Within PBEsol, rutile VO2 in P42/mnm (+3% [110] uniaxial strain) is found to have a magnetic moment of 0.3 μ_B/atom.

Within PBEsol+SOC, MnRuIr4 intermetallic in P2/m is found to have a magnetic moment of 0.3 μ_B/atom.

Within LDA, cerium bismuth telluride (CeBiTe) in P4/nmm is found to have a magnetic moment of 0.2 μ_B/atom.

Ba2VO3 in C2/m (on the lattice of Sr2VO3) was studied in rMS-RPBEl, where its magnetic moment equals 0.0 μ_B/atom.

BiRuO3 in Pm-3m was studied in rev-vdW-DF2, where its magnetic moment equals 0.2 μ_B/atom.

Co4PdNi intermetallic in Amm2 was studied in SOGGA, where its magnetic moment equals 1.3 μ_B/atom.

Within TASK, chromium tungsten titanium carbide (Cr3WTi2C6) in C2/m is found to have a magnetic moment of 0.6 μ_B/atom.

chromium palladium sulfide (Cr2PdS6) in P-31m (at 2 GPa) was studied in HSE06, where its magnetic moment equals 0.5 μ_B/atom.

Within rVV10, TiNb3S4Se4 in P3m1 is found to have a magnetic moment of 0.1 μ_B/atom.

Hf2Ru3N5 in I4/mmm (on the lattice of Hf2Ti3N5) was studied in SCAN, where its magnetic moment equals 0.2 μ_B/atom.

Within PBEsol, yttrium manganese iron germanide (YMnFeGe2) in I-4m2 ((001) in-plane biaxial strain of -0.75%) is found to have a magnetic moment of 0.6 μ_B/atom.

Ag4Fe2Sn2Se7S in Pm (at 2 GPa) was studied in LDA, where its magnetic moment equals 0.0 μ_B/atom.

Within r2SCAN, vacancy-ordered double perovskite K2OsBr6 (-1% [111] uniaxial strain) is found to have a magnetic moment of 0.2 μ_B/atom.

Within r2SCAN, Ti2CoMg intermetallic in F-43m (at the lattice parameters of Mn2CoMg) (remark: doubtful) is found to have a magnetic moment of 0.4 μ_B/atom.

rubidium lithium chromium iodide (Rb2LiCrI6) in P-3m1 was studied in MS1, where its magnetic moment equals 0.3 μ_B/atom.

Within GAM, Lu3IrCo2 intermetallic in P-3m1 (at the lattice parameters of Sc3IrCo2) is found to have a magnetic moment of 0.1 μ_B/atom.